Computed values

transition-state theory on r²SCAN+rVV10 predicts that H2O adsorbed on a full inhibitor layer of chlorotrimethylsilane (bound by SiMe3Cl + H* → SiC3H9* + HCl; 2.5 per nm²) on a-HfO2 with a surface OH coverage of 6.7 per nm² (lateral cell area: 1.19 nm²) (remark: this method missed its lab check on layers' densities and losses; one patch of a glass that a learned potential made) has an activation energy of non-dissociative desorption at 250 °C (Arrhenius) of 0.91 eV, a lg(A/s⁻¹) for desorption of the undissociated molecule, T = 250 °C of 16.5, a log10 of the rate coefficient for molecular desorption in s⁻¹ at 150 °C of 5.7, a log10 of the rate coefficient for molecular desorption in s⁻¹ at 250 °C of 7.8, a log10 of the rate coefficient for molecular desorption in s⁻¹ at 350 °C of 9.2 and a log10 of the rate coefficient for molecular desorption in s⁻¹ at 450 °C of 10.2.